{"formula": "Ge at the Σ13 (510)[001] symmetric tilt grain boundary in bcc Mo", "case": "substituting on the most open Mo site, one solute atom per 0.76 nm²", "xc": "r2SCAN", "remark": "this method missed its lab check", "segregation energy from a substitutional site in bulk Mo (negative if bound) [eV]": -0.05}